Calculated properties

We ran DFT (PBEsol) on CsSr2LaNi8P8 (P4/nmm, No. 129) and found that its crystal density is 5.70 g/cm³, its E_compound − E_competing phases is 30 meV per atom and its electronic DOS g(E_F) is 0.60 per eV per atom.